formula & symmetry & functional & formation energy per atom [eV/atom] \\
\hline
thorium iron phosphide ThFe$_4$P$_2$ & P4$_2$/mnm & DFT (r2SCAN) & -0.6 \\
BeB2O4 & R-3 & hybrid DFT (HSE06) & -2.6 \\
copper titanium nitride CuTi$_{32}$N$_{28}$ & R32 & DFT (r2SCAN) & -1.8 \\
TcMo$_{16}$Zn$_6$LiO$_{56}$ & P1 & DFT (r2SCAN) & -2.0 \\
HfSc$_2$CdSr$_2$Ba$_2$O$_8$Te$_2$ & I$\bar{4}$m2 & DFT (r2SCAN) & -3.1 \\
La-Ni-Ir compound La$_2$Ni$_2$Ir & Cmce & DFT (r2SCAN) & -0.5 \\
Ba6CuSb2 & P-62m & DFT (r2SCAN) & -0.7 \\
Ca-Ir-In compound Ca$_2$Ir$_2$In & Immm & DFT (r2SCAN) & -0.5 \\